{"compound": "Sr₂Ag₅Cd₅", "space_group": "Cmmm, No. 65", "method": "phonons alone in r²SCAN, at 300 K", "electronic mean free path ℓ at T = 300 K calculated with r²SCAN [nm]": 10.4}
{"compound": "MnP-type PdGe", "space_group": "Pnma, No. 62", "method": "phonons alone in r²SCAN, at 300 K", "electronic mean free path ℓ at T = 300 K calculated with r²SCAN [nm]": 10.5}
{"compound": "Pr₂IrZn", "space_group": "P2₁/m, No. 11", "method": "phonons alone in r²SCAN, at 300 K", "electronic mean free path ℓ at T = 300 K calculated with r²SCAN [nm]": 2.9}
{"compound": "AgCd5", "space_group": "Cm", "method": "phonons alone in r²SCAN, at 300 K", "electronic mean free path ℓ at T = 300 K calculated with r²SCAN [nm]": 23.3}
{"compound": "Hf₂GaSi", "space_group": "P2₁/m, No. 11", "method": "phonons alone in r²SCAN, at 300 K", "electronic mean free path ℓ at T = 300 K calculated with r²SCAN [nm]": 9.2}
{"compound": "Zr3GeO", "space_group": "Cmcm", "method": "phonons alone in r²SCAN, at 300 K", "electronic mean free path ℓ at T = 300 K calculated with r²SCAN [nm]": 6.9}
{"compound": "La₂Rh", "space_group": "Pnma, No. 62", "method": "phonons alone in r²SCAN, at 300 K", "electronic mean free path ℓ at T = 300 K calculated with r²SCAN [nm]": 2.1}
{"compound": "HfTi3N4", "space_group": "Cmmm", "method": "phonons alone in r²SCAN, at 300 K", "electronic mean free path ℓ at T = 300 K calculated with r²SCAN [nm]": 3.2}
{"compound": "Hf₅N₄", "space_group": "R3̄m, No. 166", "method": "phonons alone in r²SCAN, at 300 K", "electronic mean free path ℓ at T = 300 K calculated with r²SCAN [nm]": 2.4}
{"compound": "CaMgAl₄", "space_group": "F4̄3m, No. 216", "method": "phonons alone in r²SCAN, at 300 K", "electronic mean free path ℓ at T = 300 K calculated with r²SCAN [nm]": 9.1}
{"compound": "Ni₃Sn₇", "space_group": "Im3̄m, No. 229", "method": "phonons alone in r²SCAN, at 300 K", "electronic mean free path ℓ at T = 300 K calculated with r²SCAN [nm]": 2.7}
{"compound": "NaBa₄Cd₃", "space_group": "Pmmm, No. 47", "method": "phonons alone in r²SCAN, at 300 K", "electronic mean free path ℓ at T = 300 K calculated with r²SCAN [nm]": 3.9}